Calculated properties

Task: estimate the r2SCAN+rVV10 result for a single Ti adatom on Au(111) under 1.5% of biaxial compression (remark: the adatom is metastable, as it's lower once it enters or rearranges the surface).
Answer: d_min(adatom–Au) at the lowest-energy adsorption site 2.55 Å, adsorption height at the most stable site, measured from the clean surface's topmost atom 1.89 Å, Bader charge at the lowest-energy site 1.24 e and absolute Hirshfeld spin moment of the adatom at its most stable site 1.81 Bohr magnetons